Calculated properties

According to r2SCAN, tellurium-doped 4H-SiC (P6_3mc) containing 3.0×10²¹ cm⁻³ of substitutional Te_C (6.25% of that sublattice) (periodic array of neutral dopants, site beside 4 Si (hexagonal), at the undoped r2SCAN lattice, site symmetry 3m) (remark: not checked against measurements; another form is close in energy, and other methods may prefer it) has an average bond length around Te of 2.346 angstrom, a shortest distance from Te to an atom in its first coordination shell of 2.330 angstrom, a largest first-shell Te–neighbor separation of 2.351 angstrom, a deviation of the tellurium position from the ideal site of 0.07 angstrom, an avg. NN bond length of the replaced host atom (undoped) of 1.886 angstrom and an average relative change in lattice parameter for an unconstrained cell of 2.282 %.

At the r2SCAN level, Si3Ge (P-4m2) with Te on 4.17% of the Si sites (1.5×10²¹ cm⁻³) (ordered alloy, periodic array of neutral dopants, site beside 2 Si and 2 Ge, at the undoped r2SCAN lattice, site symmetry mm2) (remark: not checked against measurements; another form is close in energy, and other methods may prefer it) shows an average bond length around Te of 2.688 angstrom, a shortest distance from Te to an atom in its first coordination shell of 2.649 angstrom, a largest first-shell Te–neighbor separation of 2.727 angstrom, a deviation of the tellurium position from the ideal site of 0.01 angstrom and an avg. NN bond length of the replaced host atom (undoped) of 2.379 angstrom.

According to r2SCAN, Ge (Fd-3m) with Te on 0.463% of the Ge sites (2.0×10²⁰ cm⁻³) (periodic array of neutral dopants, at the undoped r2SCAN lattice, site symmetry -43m) (remark: not checked against measurements) has an average bond length around Te of 2.743 angstrom, a deviation of the tellurium position from the ideal site of 0.00 angstrom, a magnetic moment per dopant atom of 0.35 Bohr magnetons and an avg. NN bond length of the replaced host atom (undoped) of 2.458 angstrom.

At the r2SCAN level, Te-doped 3C-SiC (F-43m) with 6.25% of the Si sites substituted (3.0×10²¹ cm⁻³) (neutral dopants in a periodic supercell, lattice constants fixed at the undoped r2SCAN values, -43m site symmetry) (remark: not checked against measurements) shows an average bond length around Te of 2.057 angstrom, a deviation of the tellurium position from the ideal site of 0.00 angstrom and an avg. NN bond length of the replaced host atom (undoped) of 1.887 angstrom.

At the r2SCAN level, 3C-SiC (F-43m) with Te on 0.926% of the Si sites (4.5×10²⁰ cm⁻³) (periodic array of neutral dopants, at the undoped r2SCAN lattice, site symmetry -43m) (remark: not checked against measurements) shows an average bond length around Te of 2.051 angstrom, a deviation of the tellurium position from the ideal site of 0.00 angstrom and an avg. NN bond length of the replaced host atom (undoped) of 1.887 angstrom.

At the r2SCAN level, crystalline silicon (Fd-3m) with 7.7×10²⁰ cm⁻³ of tellurium impurities occupying 1.56% of the lattice sites (neutral dopants in a periodic supercell, lattice constants fixed at the undoped r2SCAN values, -43m site symmetry) (remark: not checked against measurements) shows an average bond length around Te of 2.643 angstrom, a deviation of the tellurium position from the ideal site of 0.00 angstrom and an avg. NN bond length of the replaced host atom (undoped) of 2.357 angstrom.